We ran HLE17 on AcAgOSe [No. 129] (+1% biaxial strain in the (110) plane) and found that its calculated band-gap energy is 1.88 eV. When zinc-blende indium monobismuthide is calculated with DFT (LDA), the electronic DOS in a window of about ±0.4 eV centered on the Fermi energy is 0.153 states/eV per atom. When ordered In0.75Ga0.25P [No. 156] is calculated with r2SCAN+D4+SOC, the formation energy is -0.37 eV per atom. When CdZr3N [No. 47] is calculated with DFT-PBEsol, the bulk modulus K is 121 GPa. When BePb2Sn3Te6 [No. 12] is calculated with DFT-PBEsol, the formation energy is -0.21 eV per atom. We ran DFT-r2SCAN on Mg4AlSn [No. 123] and found that its average volume per atom is 24.9 Å³/atom. When BaSn2O3 [No. 15] is calculated with r2SCAN+D3(BJ)-ATM, the hole effective mass m_h* harmonically averaged over directions is 0.731 m₀. When Pb3ZnSTeSe2 [No. 38] is calculated with r2SCAN+rVV10+SOC, the average volume per atom is 28.6 Å³/atom. We ran DFT-r2SCAN on Cu4Sn [No. 87] and found that its calculated band-gap energy is 0.00 eV. We ran DFT-HSE06 on Cs2NaAsBr6 [No. 225] and found that its calculated band-gap energy is 3.21 eV. We ran PET-OMAD-S (machine-learned potential) on Sc2HfSnC [No. 123] and found that its min. optical phonon freq. at Γ (imag. as negative) is 124.8 cm⁻¹. When Ga3NAs2 [P3m1] (+1.2% biaxial strain in the (10-10) plane) is calculated with rSCAN, the electronic DOS in a window of about ±0.2 eV centered on the Fermi energy is 0.083 states/eV per atom. When ordered Sn0.75Si0.25S2 [No. 81] is calculated with DFT-r2SCAN, the directionally averaged lattice thermal conductivity κ_L at 300 K is 2.476 W m⁻¹ K⁻¹, the lattice thermal conductivity perpendicular to the c axis at 300 K is 2.298 W m⁻¹ K⁻¹, the lattice thermal conductivity in the c direction at 300 K is 2.833 W m⁻¹ K⁻¹ and the isotropic average of the lattice thermal conductivity tensor at 300 K in the absence of isotopic disorder is 2.503 W m⁻¹ K⁻¹. When half-Heusler MgCuSb [F-43m] is calculated with DFT-r2SCAN, the electronic DOS in a window of about ±0.4 eV centered on the Fermi energy is 0.097 states/eV per atom, the modulus of rigidity (Hill average) is 44.72 GPa, the aggregate Young's modulus Y (VRH) is 112.0 GPa, the elastic stiffness coefficient c11 is 118.6 GPa, the elastic stiffness coefficient c12 is 53.68 GPa and the elastic stiffness coefficient c44 is 55.44 GPa. We ran rMS-RPBEl on palladium (Pd) (-1.5% biaxial strain in the (111) plane) and found that its ρ_0λ within the basal plane is 3.874 10⁻¹⁶ Ω m², its ρλ figure of merit for c-axis transport is 5.190 10⁻¹⁶ Ω m², its strain energy is 5.541 meV atom⁻¹ and its mean in-plane stress σ_∥ (positive = tensile) is -4.373 GPa. We ran DFT-HSE06 on Cs5AgCl4 [No. 139] (-0.8% uniaxial strain along [001]) (remark: without LO-TO splitting) and found that its ω_max(Γ) is 135 cm⁻¹.